First-principles data

Task: estimate the r2SCAN+rVV10 result for CaAg6Cd6 (Immm).
Answer: density 8.70 g/cm³, energy relative to the most stable decomposition products 8 meV/atom, crystal binding energy relative to isolated atoms 2.38 eV atom⁻¹ and total DOS at the Fermi energy 0.37 per eV per atom